Computed values

crystal	symmetry	system	theory	result
LiTi3N4	Cmmm	-	r2SCAN	magnetic moment 0.0 μB/atom
Co2InP (cobalt indium phosphide)	Pmmn	-	r2SCAN	density 7.91 g/cm³; energy above competing phases 33 meV/atom; cohesive energy 4.12 eV/atom; states at Fermi level 0.40 per eV per atom
Ag3AsS4 (silver tetrathioarsenate)	Pmn2_1	-	r2SCANh, of the electrons alone, at long wavelengths	birefringence 0.061; refractive index 2.545
Na2YScS4 (sodium yttrium scandium sulfide)	R-3m	-	r2SCAN with the gap of HSE06, with independent particles	film's extinction coefficient k at 193 nm 1.11; film's refractive index n at 193 nm 2.24
Sc2CuN (scandium copper nitride)	R-3m	-	r2SCAN	bulk modulus 117 GPa
IrZnTl2	P42/mnm	-	HSE06	calculated least direct gap 0.49 eV
MgSnAsP	I2_12_12_1	-	HSEsol	formation energy -0.4 eV/atom
Hf5Si3B	P6_3/mcm	-	r2SCAN	shear modulus 112 GPa; Young's modulus 270 GPa
rock-salt silver monofluoride	Fm-3m	-	r2SCAN+rVV10	magnetic moment 0.0 μB/atom
Li10Au3Zn4GaAl2As10	C2	(11-1) surface	r2SCAN	surface energy 0.5 J/m2
HgBe2Te3 (mercury beryllium telluride)	Fdd2	temperature: 900, bands: hse06, carriers: holes, doping: 19	AMSET without the carriers' screening of phonons (r2SCAN's bands fitted to HSE06's, with spin-orbit coupling)	mobility of holes at 900 K by AMSET 20 cm²/(V s); mobility of holes at 900 K by AMSET along the second-best axis 19 cm²/(V s); share of polar phonons in the pure crystal's scattering of holes at 900 K 96 %; rate at which polar phonons scatter holes in the pure crystal at 900 K 156.2 per ps; mobility with 10¹⁹ holes per cm³ at 900 K by AMSET 18 cm²/(V s); conductivity with 10¹⁹ holes per cm³ at 900 K by AMSET 29 S/cm
Ta4Fe5Sb4 (tantalum iron antimonide)	P-43m	-	r2SCAN	density 11.59 g/cm³; energy above competing phases 130 meV/atom; cohesive energy 5.07 eV/atom
In4S3 (indium sulfide)	P4_2/m	-	r2SCAN	volume 28 Å³/atom
KLuMg6Se4S4	P-3m1	-	r2SCAN	density 3.36 g/cm³; energy above competing phases 29 meV/atom; cohesive energy 4.01 eV/atom
MgZnSb4 (magnesium zinc antimonide)	P2_1/c	-	r2SCAN+rVV10	bulk modulus 39 GPa
Ta2NbB2	Cmmm	-	r2SCAN	bulk modulus 257 GPa
Ba2Hf3O8 (barium hafnium oxide)	C2/m	-	Boltzmann equation in r2SCAN	share of the lattice thermal conductivity that is tunnelling between modes at 300 K by the Boltzmann equation in r2SCAN 4.89 %; ratio of the best direction's lattice thermal conductivity to the worst's at 300 K by the Boltzmann equation in r2SCAN 1.76; lattice thermal conductivity in its worst direction at 300 K by the Boltzmann equation in r2SCAN 3.98 W/(m K); mean width of the phonons, as a share of their frequency, at 300 K by the Boltzmann equation in r2SCAN 2.19 %; mean lattice thermal conductivity in r2SCAN at 300 K 5.5 W/(m K)
GaRh3O6 (gallium rhodium oxide)	Pc	temperature: 900, bands: hse06, carriers: electrons, doping: 19	AMSET without the carriers' screening of phonons (r2SCAN's bands fitted to HSE06's, with spin-orbit coupling)	mobility of electrons at 900 K by AMSET 3 cm²/(V s); mobility of electrons at 900 K by AMSET along the second-best axis 3 cm²/(V s); share of polar phonons in the pure crystal's scattering of electrons at 900 K 73 %; rate at which polar phonons scatter electrons in the pure crystal at 900 K 161.2 per ps; mobility with 10¹⁹ electrons per cm³ at 900 K by AMSET 3 cm²/(V s); conductivity with 10¹⁹ electrons per cm³ at 900 K by AMSET 4 S/cm
Li3MgHf8Zr4N16	I4/mmm	wavelength: 633, thickness: 10	PBEsol, from the optical spectrum	plasma energy of the free electrons 5.35 eV
Ba3Si6O7(CN2)2N4	P1	-	PBE0, of the electrons alone, at long wavelengths	refractive index 1.725; birefringence 0.146
CaSiTeO6	P2_1/c	-	r2SCAN	shear modulus 61 GPa; Young's modulus 150 GPa
MoReSi2 (molybdenum rhenium silicide)	P4mm	-	r2SCAN	formation energy -0.4 eV/atom
MgGa2Si2As4	C2/m	-	r2SCAN+rVV10	volume 22 Å³/atom
SbBO4	I4_1/amd	temperature: 300	HSE06	lattice thermal conductivity along c at 300 K by the Boltzmann equation in HSE06 28.58 W/(m K)